- BaMnSrTe3 in Cmcm: r²SCAN+rVV10 and PBEsol+U static εr 11.9